the scandium magnesium oxide Sc2MgO (space group P63/mmc, no. 194) was studied in r2SCAN+rVV10, where its magnetic moment per atom equals 0.00 Bohr magnetons per atom.

Within r2SCAN+rVV10, K8As2Te (space group R-3m) is found to have a shear modulus of elasticity of 8 GPa and a Young's modulus of 20 GPa.